{"formula": "gas-phase ligand exchange between VOCl₃ and SiH(CH₃)₃ to form VH(O)Cl₂ and SiCl(CH₃)₃", "xc": "r2SCAN-D4//ωB97X-D3(BJ)", "remark": "not checked against measurements", "enthalpy of reaction at 298 K [kJ mol⁻¹]": 34.5}
{"formula": "fluorinated monoclinic HfO2(-111), with 18.3 F per nm²", "case": "C atom (bonded to 2 H and 2 C) of intact adsorbed EtCOOH, coverage 0.76 per nm²", "xc": "HSE06 ΔSCF on r2SCAN+rVV10 geometries", "remark": "its lab check passed, but had no case like this; the surface is metastable, as it has a lower form; a bond of the surface opens", "C 1s BE (vs. E_vac of the adsorbate-free surface, one-point calibration to experiment) [eV]": 291.77}
{"formula": "Si,C-codoped wurtzite Al₀.₇₅Sc₀.₂₅N with 2.08% of the cation sites occupied by Si and 2.08% of the anion sites by C", "case": "zero stress, single Al₃₅Sc₁₂SiCN₄₇ SQS, homogeneous polarization switching via the nonpolar h-BN-like phase", "xc": "HSE06 on r2SCAN+rVV10 geometries", "calculated band gap (at the transition state) [eV]": 3.06}
{"formula": "an adlayer of atomic Al on Rh(100)", "case": "1.16 nm² cell", "xc": "optB88-vdW//rev-vdW-DF2", "remark": "not checked against measurements", "average formation energy per adsorbate with respect to solid Al, 0.9 adsorbates/nm² [eV]": -1.82, "average formation energy per adsorbate with respect to solid Al, 3.4 adsorbates/nm² [eV]": -1.78, "average formation energy per adsorbate with respect to solid Al, 5.2 adsorbates/nm² [eV]": -1.74, "average formation energy per adsorbate with respect to solid Al, 6.9 adsorbates/nm² [eV]": -1.75, "average formation energy per adsorbate with respect to solid Al, 8.6 adsorbates/nm² [eV]": -1.70, "average formation energy per adsorbate with respect to solid Al, 10.3 adsorbates/nm² [eV]": -1.61}